Calculated properties

Crystal  Space group  Method  Formation energy [eV per atom]
SrC6  P63/mmc  r2SCAN  -0.08
NiCr5S8  P-1  r2SCAN  -0.96
Pr2Re3B6  C2/c  r2SCAN  -0.47
C12H18N8O2  P-1  r²SCAN+rVV10  -0.18
Ce2UNpN6  P21/c  r2SCAN  -1.60
Rb3AgNp2O9  P-3m1  r2SCAN  -2.26
W2Ir5Pt  Amm2  r2SCAN  -0.31
Sr2MgBi2  Cmc21  r²SCAN+rVV10  -0.97
MgGaSn  I4mm  r2SCAN  0.04
Sc2FeAl8  P4/mmm  r2SCAN  -0.41
Ti4RhIr  C2/m  r2SCAN  -0.73
CeAuSb  P63/mmc  r²SCAN+rVV10  -1.01
Tl2UI4Br2  C2/m  r²SCAN+U  -1.09
C9H6Cl3NO  P21/c  r²SCAN+rVV10  -0.17
LaCu2Ga2  I4/mmm  r2SCAN  -0.48
RbAtBr4  C2/c  r²SCAN+rVV10  -0.83
Fe2Co5Ir  I4/mmm  r2SCAN  -0.09
KAg2AlF6  R-3  r2SCAN  -2.64
Rb3Ce(AsO4)2  P-3m1  r²SCAN+U  -2.27
LiAgSc2Se4  P2/m  r2SCAN  -1.53
GeNb3(PO4)6  R3  r2SCAN  -2.50
RaAl(BO3)F2  P63/m  r2SCAN  -3.42
ZrTaSe4  P2/m  r²SCAN+rVV10  -1.22
HgIn2SnBr4  C2/m  r²SCAN+rVV10  -0.66
Cu2AgAu4  Pbam  r2SCAN  0.02
Ca8NiAg2  C2/m  r2SCAN  -0.09
K3(SeO4)F  I4/mcm  r2SCAN  -1.86
C10H10ClNO  P21  r²SCAN+rVV10  -0.18
LiGdOS  P4/nmm  r2SCAN  -2.66
Mg2InAl  I4/mmm  r2SCAN  -0.05
CrUS3  Pnma  r2SCAN  -1.50
C12H28N12O2  P-1  r²SCAN+rVV10  -0.09